Calculated properties

* trigonal ScAlN2 (#156), under 20 GPa pressure: PBEsol a 3.412 Å, lattice parameter c 4.205 Å, ρ_calc 3.916 g cm⁻³, mean NN distance 1.970 Å, shortest Sc nearest-neighbour distance 1.970 Å, distance from Sc to its farthest first-shell neighbor 2.102 Å
* tetragonal Cs2Mg5V2Sn (#139): PBE a 4.673 Å, lattice parameter c 30.76 Å